DFT results

With r2SCAN molecular dynamics, we obtain for the recoil ejection of F from the surface of fluorinated m-ZrO2(-111) (18.0 F/nm²) (kick 25° from the outward normal at a random open azimuth to the F atom, which has 1 F-Zr bond to the surface and is outermost, 1.33 nm² cell at 0 K) (remark: not checked against measurements) an estimated outward kinetic energy Ek retained by the fluorine atom after ejection by a recoil of 8.559 eV of 0.16 eV, an estimated outward kinetic energy Ek retained by the fluorine atom after ejection by a recoil of 9.289 eV of 0.71 eV and an estimated outward kinetic energy Ek retained by the fluorine atom after ejection by a recoil of 10.54 eV of 1.66 eV.